Relaxed structures from a DFT study of P on As's site at the As core of the Lomer edge dislocation in GaAs (F-43m)

They can include metastable forms and reference structures, such as a clean host or a free molecule. Learned potentials proposed many of the starting structures, and made any amorphous part.

The defect in the dipole's cell (As279Ga280P, charge +2), relaxed in r2SCAN:
560
Lattice="19.9079 -20.1493 -2.0116 19.9108 20.1493 1.9971 0 0 16.0337" pbc="T T T"
Ga 19.94 -18.002 -0.01
As 22.037 -16.566 -0.013
As 18.061 -16.508 -0.011
Ga 20.448 -12.25 -0.012
Ga 24.439 -12.288 -0.013
Ga 16.555 -12.135 -0.01
Ga 12.638 -11.972 -0.007
As 26.516 -10.888 -0.012
As 22.461 -10.814 -0.013
As 10.618 -10.666 -0.005
As 14.643 -10.671 -0.01
As 18.54 -10.749 -0.011
Ga 8.62 -6.669 -0.001
Ga 12.605 -6.67 -0.009
Ga 16.513 -6.562 -0.01
Ga 20.385 -6.477 -0.011
Ga 24.39 -6.47 -0.011
Ga 28.474 -6.38 -0.011
Ga 32.581 -6.38 -0.011
As 10.616 -5.363 -0.004
As 6.714 -5.223 -0.001
As 14.515 -5.221 -0.007
As 18.37 -5.036 -0.009
As 22.33 -5.025 -0.009
As 26.365 -4.973 -0.011
As 34.689 -4.974 -0.012
As 30.528 -4.854 -0.012
Ga 9.39 -1.243 -0.005
Ga 11.825 -1.245 -0.001
Ga 5.541 -0.824 -0.003
Ga 15.681 -0.824 -0.005
Ga 1.53 -0.743 -0.002
Ga 19.702 -0.742 -0.007
Ga 23.74 -0.697 -0.008
Ga 37.315 -0.696 -0.015
Ga 27.831 -0.609 -0.005
Ga 33.227 -0.608 -0.009
As 19.547 -19.401 1.994
Ga 18.293 -15.094 1.992
Ga 22.26 -15.143 1.991
As 20.33 -13.672 1.991
As 24.349 -13.742 1.99
As 16.48 -13.51 1.994
Ga 18.545 -9.358 1.993
Ga 22.467 -9.369 1.992
Ga 26.508 -9.397 1.992
Ga 10.616 -9.324 1.998
Ga 14.638 -9.328 1.994
As 8.606 -8.01 2.003
As 12.63 -8.011 1.996
As 16.589 -7.929 1.995
As 20.483 -7.898 1.994
As 24.473 -7.929 1.993
As 28.516 -7.877 1.993
Ga 10.605 -4.033 2
Ga 6.829 -3.863 2.005
Ga 14.39 -3.861 1.995
Ga 18.171 -3.626 1.995
Ga 22.144 -3.596 1.995
Ga 26.232 -3.518 1.994
Ga 34.824 -3.518 1.992
Ga 30.53 -3.362 1.992
As 8.781 -2.518 1.997
As 12.438 -2.519 2.006
As 5.105 -2.215 2.001
As 16.12 -2.213 2
As 20.059 -2.146 1.997
As 24.069 -2.114 1.996
As 36.984 -2.114 1.989
As 28.231 -2.018 1.993
As 32.824 -2.018 1.99
Ga 8.181 1.904 1.998
Ga 13.039 1.902 2.003
Ga 4.048 2.096 2
Ga 17.179 2.093 2
Ga 21.203 2.146 1.998
Ga 25.15 2.208 1.998
Ga 35.907 2.21 1.988
Ga 28.829 2.731 1.993
Ga 32.228 2.732 1.992
As 10.614 3.099 2.001
As 6.238 3.461 1.997
As 14.991 3.454 2.005
As 19.104 3.578 2.002
As 23.084 3.638 2
As 26.784 3.946 1.995
As 34.272 3.948 1.99
P 30.528 4.262 1.992
Ga 8.604 7.714 2
Ga 12.632 7.714 2.001
Ga 16.703 7.858 2.003
Ga 20.695 7.895 2.002
Ga 24.591 8.012 1.998
Ga 28.509 8.177 1.994
As 10.618 9.238 2
As 14.628 9.259 2.001
As 18.682 9.329 2.002
As 22.604 9.396 2
As 26.504 9.478 1.998
Ga 24.628 13.585 2
Ga 16.756 13.678 2
Ga 20.759 13.67 1.999
As 18.814 15.122 1.998
As 22.772 15.11 1.997
Ga 30.529 5.538 3.932
Ga 19.947 -18.002 3.998
As 22.041 -16.566 3.995
As 18.071 -16.508 3.997
Ga 20.448 -12.25 3.996
Ga 24.438 -12.287 3.995
Ga 16.553 -12.136 3.998
Ga 12.627 -11.984 3.992
As 26.516 -10.888 3.996
As 22.46 -10.814 3.995
As 10.618 -10.666 4.001
As 14.635 -10.68 3.993
As 18.539 -10.75 3.997
Ga 8.621 -6.67 4.008
Ga 12.605 -6.67 3.999
Ga 16.513 -6.561 3.998
Ga 20.385 -6.477 3.998
Ga 24.39 -6.469 3.997
Ga 28.475 -6.38 3.997
Ga 32.581 -6.381 3.997
As 10.616 -5.363 4.005
As 6.715 -5.223 4.008
As 14.514 -5.222 4.001
As 18.37 -5.036 4
As 22.33 -5.025 3.999
As 26.365 -4.973 3.997
As 34.689 -4.974 3.996
As 30.528 -4.854 3.997
Ga 9.39 -1.243 4.003
Ga 11.825 -1.246 4.007
Ga 5.541 -0.824 4.006
Ga 15.681 -0.824 4.003
Ga 1.53 -0.743 4.006
Ga 19.701 -0.743 4.001
Ga 23.739 -0.696 4
Ga 37.316 -0.695 3.993
Ga 27.833 -0.611 3.993
Ga 33.225 -0.611 3.99
As 7.74 0.521 4.001
As 13.485 0.517 4.01
As 3.667 0.694 4.004
As 17.562 0.691 4.005
As 21.596 0.747 4.003
As 25.632 0.821 4.002
As 35.424 0.823 3.993
As 29.287 1.364 3.99
As 31.77 1.364 3.989
Ga 10.616 4.63 4.005
Ga 6.406 4.906 4.002
Ga 14.824 4.901 4.007
Ga 18.88 5.002 4.006
Ga 22.852 5.052 4.003
Ga 26.681 5.315 3.999
Ga 34.377 5.316 3.994
As 8.583 6.207 4.004
As 12.65 6.206 4.005
As 16.791 6.401 4.008
As 20.813 6.471 4.006
As 24.666 6.637 4.003
As 28.532 6.83 3.987
As 32.525 6.83 3.983
Ga 10.619 10.744 4.004
Ga 14.638 10.751 4.005
Ga 18.677 10.777 4.006
Ga 22.598 10.788 4.005
Ga 26.506 10.821 4.003
As 16.672 12.217 4.004
As 20.66 12.247 4.004
As 24.554 12.217 4.004
As 12.63 12.271 4.004
Ga 22.966 16.522 4.002
Ga 19.001 16.553 4.002
As 21.082 18.002 3.999
As 19.547 -19.401 6.003
Ga 18.294 -15.093 6.001
Ga 22.261 -15.143 6
As 20.331 -13.672 6
As 24.35 -13.742 5.999
As 16.48 -13.511 6.003
Ga 18.544 -9.358 6.001
Ga 22.466 -9.369 6
Ga 26.508 -9.397 6.001
Ga 10.616 -9.326 6.007
Ga 14.635 -9.333 5.998
As 8.606 -8.012 6.011
As 12.63 -8.013 6.003
As 16.586 -7.933 6.001
As 20.483 -7.899 6.002
As 24.473 -7.93 6.001
As 28.516 -7.877 6.001
Ga 10.605 -4.034 6.008
Ga 6.829 -3.863 6.014
Ga 14.39 -3.862 6.004
Ga 18.171 -3.626 6.004
Ga 22.144 -3.595 6.003
Ga 26.234 -3.516 6
Ga 34.823 -3.516 5.998
Ga 30.53 -3.359 6
As 8.782 -2.519 6.005
As 12.438 -2.52 6.014
As 5.106 -2.215 6.01
As 16.12 -2.213 6.008
As 20.058 -2.146 6.006
As 24.069 -2.114 6.003
As 36.984 -2.114 5.997
As 28.232 -2.014 5.999
As 32.824 -2.014 5.996
Ga 8.182 1.904 6.006
Ga 13.038 1.902 6.012
Ga 4.051 2.096 6.009
Ga 17.176 2.093 6.009
Ga 21.196 2.145 6.007
Ga 25.137 2.208 6.005
Ga 35.92 2.211 5.996
Ga 28.798 2.691 6.002
Ga 32.259 2.691 6
As 10.614 3.099 6.009
As 6.24 3.461 6.005
As 14.989 3.454 6.013
As 19.099 3.578 6.011
As 23.074 3.639 6.008
As 26.773 3.941 6.003
As 34.283 3.942 5.997
As 30.528 4.291 5.98
Ga 8.603 7.714 6.008
Ga 12.632 7.714 6.009
Ga 16.703 7.858 6.011
Ga 20.695 7.895 6.01
Ga 24.592 8.012 6.007
Ga 28.52 8.165 5.994
As 10.618 9.238 6.009
As 14.628 9.259 6.009
As 18.683 9.329 6.01
As 22.605 9.395 6.009
As 26.512 9.469 6.001
Ga 24.627 13.585 6.008
Ga 16.756 13.678 6.008
Ga 20.759 13.67 6.008
As 18.814 15.122 6.006
As 22.772 15.11 6.006
Ga 19.947 -18.002 8.007
As 22.042 -16.566 8.004
As 18.071 -16.507 8.005
Ga 24.439 -12.287 8.004
Ga 20.449 -12.25 8.005
Ga 16.554 -12.137 8.007
Ga 12.635 -11.973 8.01
As 26.516 -10.887 8.005
As 22.461 -10.814 8.004
As 10.618 -10.666 8.012
As 14.642 -10.673 8.007
As 18.54 -10.75 8.006
Ga 8.62 -6.671 8.016
Ga 12.605 -6.672 8.007
Ga 16.51 -6.566 8.006
Ga 20.384 -6.477 8.006
Ga 24.39 -6.469 8.005
Ga 28.474 -6.379 8.005
Ga 32.581 -6.38 8.005
As 10.616 -5.365 8.013
As 6.715 -5.224 8.016
As 14.514 -5.223 8.01
As 18.368 -5.038 8.008
As 22.33 -5.025 8.007
As 26.366 -4.972 8.005
As 34.689 -4.973 8.003
As 30.528 -4.853 8.005
Ga 9.39 -1.243 8.011
Ga 11.825 -1.246 8.015
Ga 5.541 -0.824 8.014
Ga 15.681 -0.824 8.011
Ga 1.531 -0.743 8.015
Ga 19.701 -0.743 8.01
Ga 23.74 -0.697 8.008
Ga 37.316 -0.696 8.001
Ga 27.829 -0.616 8.006
Ga 33.229 -0.615 8.003
As 7.74 0.521 8.009
As 13.485 0.517 8.018
As 3.668 0.694 8.012
As 17.562 0.691 8.014
As 21.595 0.747 8.011
As 25.631 0.823 8.009
As 35.425 0.824 8.001
As 29.285 1.354 8.005
As 31.771 1.354 8.004
Ga 10.616 4.63 8.013
Ga 6.406 4.906 8.011
Ga 14.823 4.901 8.016
Ga 18.879 5.002 8.014
Ga 22.85 5.053 8.012
Ga 26.681 5.311 8.008
Ga 34.377 5.312 8.002
Ga 30.529 5.582 7.995
As 8.583 6.208 8.012
As 12.65 6.207 8.014
As 16.791 6.401 8.016
As 20.812 6.472 8.015
As 24.666 6.636 8.011
As 28.52 6.844 8.006
As 32.537 6.844 8.001
Ga 10.619 10.744 8.013
Ga 14.638 10.751 8.013
Ga 18.677 10.776 8.014
Ga 22.599 10.788 8.013
Ga 26.509 10.816 8.007
As 16.672 12.217 8.013
As 20.66 12.247 8.012
As 24.557 12.214 8.01
As 12.63 12.271 8.013
Ga 22.967 16.521 8.011
Ga 19.001 16.553 8.01
As 21.083 18.002 8.008
As 19.548 -19.402 10.011
Ga 18.294 -15.093 10.01
Ga 22.261 -15.143 10.008
As 20.331 -13.672 10.008
As 24.35 -13.742 10.007
As 16.479 -13.512 10.011
Ga 18.545 -9.358 10.01
Ga 22.467 -9.368 10.009
Ga 26.508 -9.396 10.009
Ga 10.616 -9.326 10.017
Ga 14.635 -9.333 10.014
As 8.606 -8.012 10.021
As 12.63 -8.012 10.013
As 16.586 -7.933 10.013
As 20.483 -7.898 10.01
As 24.473 -7.928 10.01
As 28.516 -7.877 10.01
Ga 10.605 -4.034 10.016
Ga 6.829 -3.863 10.021
Ga 14.39 -3.862 10.012
Ga 18.171 -3.627 10.011
Ga 22.144 -3.596 10.011
Ga 26.232 -3.519 10.01
Ga 34.824 -3.519 10.008
Ga 30.53 -3.361 10.01
As 8.782 -2.519 10.013
As 12.438 -2.52 10.023
As 5.106 -2.215 10.018
As 16.119 -2.214 10.016
As 20.058 -2.147 10.013
As 24.069 -2.114 10.012
As 36.985 -2.114 10.006
As 28.231 -2.018 10.011
As 32.825 -2.018 10.007
Ga 8.182 1.904 10.015
Ga 13.038 1.902 10.02
Ga 4.052 2.096 10.017
Ga 17.176 2.093 10.017
Ga 21.196 2.145 10.015
Ga 25.136 2.208 10.014
Ga 35.921 2.21 10.005
Ga 28.797 2.69 10.01
Ga 32.26 2.69 10.009
As 10.614 3.099 10.017
As 6.24 3.461 10.014
As 14.989 3.454 10.021
As 19.099 3.578 10.019
As 23.074 3.639 10.017
As 26.773 3.94 10.012
As 34.283 3.941 10.006
As 30.528 4.289 10.009
Ga 8.604 7.715 10.017
Ga 12.632 7.714 10.018
Ga 16.703 7.858 10.02
Ga 20.694 7.895 10.019
Ga 24.591 8.011 10.015
Ga 28.512 8.175 10.011
As 10.618 9.239 10.017
As 14.627 9.26 10.018
As 18.682 9.33 10.019
As 22.604 9.395 10.017
As 26.505 9.476 10.015
Ga 24.63 13.581 10.016
Ga 16.756 13.679 10.016
Ga 20.759 13.67 10.016
As 18.814 15.122 10.014
As 22.774 15.107 10.014
Ga 19.947 -18.003 12.015
As 22.041 -16.566 12.012
As 18.071 -16.508 12.014
Ga 20.448 -12.25 12.013
Ga 24.438 -12.287 12.012
Ga 16.554 -12.136 12.014
Ga 12.627 -11.984 12.027
As 26.516 -10.888 12.013
As 22.46 -10.814 12.012
As 10.618 -10.666 12.022
As 14.635 -10.68 12.02
As 18.539 -10.75 12.014
Ga 8.621 -6.669 12.025
Ga 12.605 -6.67 12.016
Ga 16.513 -6.561 12.014
Ga 20.385 -6.476 12.015
Ga 24.391 -6.468 12.015
Ga 28.475 -6.379 12.014
Ga 32.581 -6.38 12.014
As 10.616 -5.363 12.021
As 6.715 -5.223 12.025
As 14.514 -5.222 12.018
As 18.37 -5.036 12.016
As 22.331 -5.025 12.016
As 26.366 -4.972 12.016
As 34.688 -4.973 12.014
As 30.528 -4.853 12.015
Ga 9.39 -1.243 12.02
Ga 11.825 -1.246 12.024
Ga 5.541 -0.825 12.022
Ga 15.681 -0.824 12.02
Ga 1.531 -0.743 12.023
Ga 19.701 -0.743 12.018
Ga 23.739 -0.697 12.017
Ga 37.316 -0.696 12.01
Ga 27.829 -0.617 12.016
Ga 33.228 -0.616 12.012
As 7.74 0.521 12.018
As 13.485 0.517 12.026
As 3.668 0.694 12.021
As 17.562 0.691 12.022
As 21.595 0.746 12.019
As 25.631 0.822 12.018
As 35.425 0.824 12.009
As 29.286 1.353 12.014
As 31.771 1.354 12.014
Ga 10.616 4.63 12.022
Ga 6.406 4.906 12.019
Ga 14.823 4.901 12.024
Ga 18.879 5.002 12.023
Ga 22.851 5.053 12.021
Ga 26.681 5.31 12.017
Ga 34.376 5.312 12.011
Ga 30.529 5.582 12.023
As 8.583 6.208 12.021
As 12.65 6.207 12.022
As 16.791 6.401 12.025
As 20.812 6.472 12.023
As 24.667 6.636 12.019
As 28.52 6.843 12.017
As 32.537 6.844 12.013
Ga 10.619 10.745 12.021
Ga 14.638 10.752 12.022
Ga 18.677 10.777 12.023
Ga 22.598 10.788 12.022
Ga 26.509 10.815 12.023
As 16.672 12.218 12.021
As 20.66 12.247 12.021
As 24.558 12.214 12.022
As 12.63 12.272 12.021
Ga 22.967 16.521 12.018
Ga 19.001 16.553 12.018
As 21.083 18.002 12.016
As 19.546 -19.401 14.019
Ga 18.293 -15.094 14.019
Ga 22.26 -15.143 14.017
As 20.33 -13.672 14.017
As 24.349 -13.742 14.016
As 16.48 -13.51 14.019
Ga 18.545 -9.358 14.018
Ga 22.467 -9.369 14.017
Ga 26.508 -9.397 14.018
Ga 10.616 -9.324 14.026
Ga 14.638 -9.328 14.018
As 8.606 -8.01 14.029
As 12.63 -8.011 14.021
As 16.589 -7.929 14.019
As 20.483 -7.898 14.019
As 24.473 -7.929 14.018
As 28.516 -7.877 14.018
Ga 10.605 -4.033 14.025
Ga 6.829 -3.862 14.03
Ga 14.39 -3.861 14.02
Ga 18.172 -3.626 14.02
Ga 22.144 -3.595 14.02
Ga 26.234 -3.516 14.021
Ga 34.823 -3.516 14.019
Ga 30.53 -3.358 14.019
As 8.781 -2.518 14.022
As 12.438 -2.519 14.031
As 5.105 -2.215 14.026
As 16.12 -2.213 14.025
As 20.059 -2.146 14.022
As 24.069 -2.114 14.021
As 36.984 -2.114 14.015
As 28.232 -2.013 14.023
As 32.824 -2.013 14.02
Ga 8.182 1.904 14.023
Ga 13.038 1.902 14.028
Ga 4.051 2.096 14.025
Ga 17.176 2.093 14.025
Ga 21.196 2.144 14.023
Ga 25.137 2.209 14.021
Ga 35.921 2.211 14.012
Ga 28.798 2.69 14.019
Ga 32.259 2.691 14.018
As 10.614 3.099 14.026
As 6.24 3.461 14.022
As 14.989 3.454 14.03
As 19.1 3.578 14.028
As 23.074 3.639 14.025
As 26.774 3.941 14.021
As 34.283 3.942 14.016
As 30.528 4.291 14.038
Ga 8.603 7.715 14.025
Ga 12.632 7.714 14.026
Ga 16.703 7.858 14.028
Ga 20.695 7.895 14.027
Ga 24.592 8.012 14.023
Ga 28.52 8.165 14.029
As 10.618 9.239 14.025
As 14.628 9.26 14.026
As 18.683 9.329 14.027
As 22.605 9.396 14.025
As 26.512 9.469 14.028
Ga 24.627 13.585 14.024
Ga 16.756 13.679 14.026
Ga 20.759 13.671 14.025
As 18.813 15.123 14.023
As 22.772 15.11 14.022
As 7.74 0.521 16.026
As 13.486 0.517 16.035
As 3.667 0.694 16.029
As 17.563 0.691 16.03
As 21.597 0.747 16.028
As 25.632 0.823 16.026
As 35.424 0.824 16.017
As 29.288 1.364 16.03
As 31.77 1.366 16.029
Ga 10.616 4.63 16.03
Ga 6.406 4.906 16.028
Ga 14.824 4.901 16.033
Ga 18.88 5.002 16.031
Ga 22.852 5.052 16.03
Ga 26.68 5.315 16.024
Ga 34.377 5.316 16.019
As 8.583 6.207 16.029
As 12.65 6.206 16.031
As 16.791 6.401 16.033
As 20.813 6.471 16.032
As 24.666 6.638 16.027
As 28.533 6.83 16.035
As 32.525 6.83 16.031
Ga 10.619 10.744 16.03
Ga 14.638 10.751 16.03
Ga 18.677 10.776 16.031
Ga 22.598 10.788 16.03
Ga 26.506 10.821 16.027
As 16.672 12.217 16.03
As 20.66 12.247 16.029
As 24.555 12.217 16.028
As 12.63 12.271 16.03
Ga 22.966 16.522 16.027
Ga 19 16.553 16.027
As 21.082 18.002 16.025
Ga 30.529 5.538 16.086
